First-principles data

Er2RhSi3 in No. 194
functional: r2SCAN
remark: metallic, and in good metals electrons carry most of the heat
Pugh's ratio B/G: 1.49
vl: 5.34 km/s
transverse sound velocity: 3.18 km/s
Debye-averaged speed of sound: 3.52 km/s
Debye temperature TD: 396 K
amorphous limit of the lattice thermal conductivity: 0.93 W/mK

SrGeO4H2 in No. 122
functional: r2SCAN
H-site Vzz: 0.29 ×10²¹ V/m²
EFG asymmetry parameter η at the H site: 0.32
unsigned quadrupole coupling constant (QCC) of H: 0.020 MHz
highest ν_NQR(H): 0.017 MHz